DFT results

When kesterite BeCu$_{2}$Se$_{4}$Sn is calculated with r²SCAN+rVV10, the bulk modulus K is 71 GPa. We ran r2SCAN meta-GGA on CMgSc$_{3}$ (Pm-3m, cubic) and found that its bulk modulus K is 88 GPa. When HfMoN (P4/nmm, tetragonal) is calculated with r²SCAN+rVV10, the bulk modulus K is 274 GPa. When HfZr3N (Pmn21) is calculated with r2SCAN meta-GGA, the bulk modulus K is 126 GPa. We ran r2SCAN meta-GGA on BZr$_{2}$ (P-6m2, hexagonal) and found that its bulk modulus K is 128 GPa. When Bi$_{2}$Pt$_{3}$Se$_{2}$ (C2/m, monoclinic) is calculated with r2SCAN meta-GGA, the bulk modulus K is 67 GPa. We ran r2SCAN meta-GGA on HfSn2 (P6222) and found that its bulk modulus K is 102 GPa. We ran r²SCAN+rVV10 on CoTi2O5 (Cmcm) and found that its bulk modulus K is 193 GPa. We ran r²SCAN+rVV10 on AgBaLi$_{3}$ (P2$_{1}$/m, monoclinic) and found that its bulk modulus K is 14 GPa. We ran r2SCAN meta-GGA on Cu$_{6}$InO$_{8}$ (Fm-3m, cubic) and found that its bulk modulus K is 150 GPa. When SrAuSi3 (I4mm) is calculated with r2SCAN meta-GGA, the bulk modulus K is 90 GPa. When Pt$_{7}$Ru (Fm-3m, cubic) is calculated with r2SCAN meta-GGA, the bulk modulus K is 260 GPa. When Al$_{2}$CaO$_{16}$Si$_{6}$ (P1, triclinic) is calculated with r2SCAN meta-GGA, the bulk modulus K is 23 GPa. We ran r2SCAN meta-GGA on AlHfTi (P6$_{3}$/mmc, hexagonal) and found that its bulk modulus K is 119 GPa. When B2 RhY is calculated with r2SCAN meta-GGA, the bulk modulus K is 117 GPa. When AuFePd$_{6}$ (Fm-3m, cubic) is calculated with r2SCAN meta-GGA, the bulk modulus K is 183 GPa.